Compound & Space group & System & Functional & Median mean free path Λ of thermal energy carriers [nm] & Median speed of heat-carrying phonons [km/s] & Median τph (heat carriers) [ps] \\
\hline
orthorhombic LaMn₂SiN & Cmcm, No. 63 & at 600 K & r2SCAN meta-GGA & 32 & 3.0 & 9.7 \\
triclinic MgV₂O₂F₆ & P1, No. 1 & at 600 K & r²SCAN+U & 5.8 & 2.6 & 2.0 \\
Pd2SnO6 & C2/m & at 600 K & r²SCAN+rVV10 & 32 & 4.2 & 6.7 \\
tetragonal Ba₂OTe & P4/nmm, No. 129 & at 300 K & r²SCAN+rVV10 & 17 & 1.8 & 10 \\
orthorhombic sodium selenate & Fddd, No. 70 & at 300 K & r2SCAN meta-GGA & 9.2 & 2.4 & 3.2 \\
orthorhombic PbYCuS₃ & Pnma, No. 62 & at 300 K & r2SCAN meta-GGA & 2.2 & 1.7 & 1.4 \\
tetragonal Sr₄SnTe₅ & I4, No. 79 & at 300 K & r²SCAN+rVV10 & 20 & 1.6 & 11 \\
rhombohedral FeGa & R3̄m, No. 166 & at 600 K & r2SCAN meta-GGA & 14 & 2.6 & 3.6 \\
monoclinic Sr₇Os₄O₁₉ & C2/m, No. 12 & at 300 K & r2SCAN meta-GGA & 14 & 2.5 & 5.0 \\
tetragonal KCoO₂ & P4/nmm, No. 129 & at 600 K & r²SCAN+U & 8.6 & 2.9 & 2.7 \\
tetragonal FeRuO₄ & I4₁md, No. 109 & at 300 K & r²SCAN+U & 56 & 3.8 & 12 \\
monoclinic Ca₂GaRuO₆ & P2₁/c, No. 14 & at 300 K & r2SCAN meta-GGA & 31 & 3.8 & 7.3 \\
α-terbium sesquisulfide & - & at 600 K & r2SCAN meta-GGA & 10 & 2.3 & 3.8 \\
orthorhombic CuSnIrS₄ & Imma, No. 74 & at 300 K & r2SCAN meta-GGA & 82 & 2.5 & 29 \\
rhombohedral CrIrF₆ & R3̄, No. 148 & at 600 K & r²SCAN+U & 21 & 3.3 & 6.1 \\
triclinic Cr₂MoSiO₆ & P1, No. 1 & at 600 K & r²SCAN+U & 20 & 4.2 & 3.9 \\
Ba8Zr3Sb4O24 & I4/mmm & at 600 K & r2SCAN meta-GGA & 23 & 3.1 & 6.1 \\
double perovskite NaLa₂RuO₆ & - & at 300 K & r2SCAN meta-GGA & 41 & 2.8 & 11 \\
rhombohedral AuInS₂ & R3̄m, No. 166 & at 300 K & r2SCAN meta-GGA & 87 & 2.1 & 48 \\
cubic Ru₃Sn₇ & Im3̄m, No. 229 & at 600 K & r2SCAN meta-GGA & 19 & 2.4 & 5.9 \\
orthorhombic MnOF & Imma, No. 74 & at 600 K & r²SCAN+U & 10 & 3.6 & 2.4 \\
triclinic Ni₂GaSeS₂ & P1, No. 1 & at 600 K & r2SCAN meta-GGA & 14 & 2.5 & 5.6 \\
monoclinic lithium ytterbium tetraphosphate & C2/c, No. 15 & at 300 K & r2SCAN meta-GGA & 17 & 2.8 & 6.3 \\
trigonal BaVTeO₆ & P3̄1c, No. 163 & at 300 K & r2SCAN meta-GGA & 19 & 2.6 & 8.2 \\